DFT results

DFT (LDA) gives the InVSe2(11-20) surface in P-6m2, No. 187 (t_film = 8.2 Å) a density of states within about 0.2 eV of the Fermi level of 0.622 states/eV per atom.

DFT-r2SCAN gives MgAuAg3 in Cmcm, No. 63 a density of states within about 0.2 eV of the Fermi level of 0.286 states/eV per atom.